{"formula": "BeB₂O₄", "sg": "I4̄", "case": "temperature: 300, grain: 20", "xc": "HSE06", "lattice thermal conductivity along the c axis at 300 K (BTE, HSE06) [W/(m·K)]": 174.05}
{"formula": "HfTa8Pt8AuGa9", "sg": "P31m", "xc": "r²SCAN", "magnetization M [Bohr magnetons per atom]": 0.0}